DFT results

We ran B1WC on Zn4As7P [P1] and found that its onset of strong absorption (10 per μm) is 2.426 eV, its reflectance at 589 nm is 32.80 %, its refractive index at 589 nm is 3.680, its extinction coefficient at 589 nm is 0.003, its refractive index at 193 nm is 2.016 and its extinction coefficient at 193 nm is 2.728.
We ran DFT (r2SCAN) on WReS3Se [Cm] (remark: doubtful: it includes the strain energy of another functional's geometry) and found that its formation energy is -0.56 eV/atom.